First-principles data

PET-OMat-S+D3(BJ) (machine-learned potential) predicts that neutral interstitial Sb in hexagonal lithium antimonide (P6_3/mmc) (under +2.4% of biaxial strain in the (0001) plane, 24-atom cell, Sb-rich) has a formation enthalpy of 0.55 eV.

HSE06 hybrid DFT predicts that neutral antisite Ru on the Be sublattice (site 1 of 2) in Be2 Ru1 (P6_3/mmc) (36-atom cell, Be-rich) (remark: doubtful: it includes the strain energy of another functional's geometry) has a formation enthalpy of 2.92 eV.

DFT (PBEsol) predicts that a neutral C monovacancy (next to 6 Ti) in C2 P2 Ti3 V1 (P3m1) (32-atom cell, from the pure elements) has a formation enthalpy of 2.39 eV.

r2SCAN meta-GGA gives a neutral Sb vacancy in Mg2ScSbO6 (R3) (40-atom cell, from the pure elements) a formation enthalpy of 13.06 eV.